DFT results

1. tetragonal perovskite BaO3Ti, +1% uniaxial deformation along [100], cell otherwise fixed: optB86b-vdW (remark: doubtful) hole effective mass mh* harmonically averaged over directions 1.238 m_e
2. LiORb (P63/mmc, #194): SCAN hole effective mass mh* harmonically averaged over directions 1.669 m_e
3. rocksalt CaS (Fm-3m, #225), -1.5% (001) biaxial strain: WC hole effective mass mh* harmonically averaged over directions 0.479 m_e
4. GeO6Si2 (C2, #5), -0.5% [010] uniaxial strain: DFT-PBE (remark: doubtful) hole effective mass mh* harmonically averaged over directions 3.581 m_e
5. CuAu-ordered Ga0.5Al0.5As (P-4m2, #115), -0.5% (001) biaxial strain: DFT-PBE hole effective mass mh* harmonically averaged over directions 0.137 m_e, strain energy per atom 0.428 meV/atom, ⟨σ∥⟩ (tension positive) -0.543 GPa
6. rocksalt ClLi, -1% (001) biaxial strain: DFT-PBE (remark: doubtful) hole effective mass mh* harmonically averaged over directions 1.161 m_e
7. In2ScAlO6 (P-6m2): AM05 (remark: doubtful) hole effective mass mh* harmonically averaged over directions 1.957 m_e
8. MgCd2ZnTe4 (Cm): GLLB-SC hole effective mass mh* harmonically averaged over directions 0.289 m_e
9. Y2TaNbO8 (P2), at 12 GPa: GLLB-SC hole effective mass mh* harmonically averaged over directions 2.190 m_e
10. STeW (Cm, #8): PBE+D3(BJ) hole effective mass mh* harmonically averaged over directions 1.083 m_e
11. Al2Ba3HfO8 (Cm, #8): DFT-PBEsol hole effective mass mh* harmonically averaged over directions 1.815 m_e
12. ferroelectric LiNbO3 (R3c), +1.5% biaxial strain in the (0001) plane, other dimensions held: RPBE hole effective mass mh* harmonically averaged over directions 2.362 m_e, strain energy per atom 2.707 meV/atom, ⟨σ∥⟩ (tension positive) 2.846 GPa
13. Sc3InGa2N6 (Cm), +0.75% biaxial strain in the (001) plane: DFT-PBEsol (remark: doubtful) hole effective mass mh* harmonically averaged over directions 0.685 m_e
14. ordered Ge1.5Si1.5N4 (P-6, #174), -1.5% (0001) biaxial strain: DFT-PBEsol (remark: doubtful) hole effective mass mh* harmonically averaged over directions 1.354 m_e, strain energy per atom 7.777 meV/atom
15. BaO6SrZr2 (Amm2, #38): DFT-PBE hole effective mass mh* harmonically averaged over directions 1.249 m_e
16. In3GaO6 (R3): DFT-PBEsol (remark: doubtful) hole effective mass mh* harmonically averaged over directions 1.676 m_e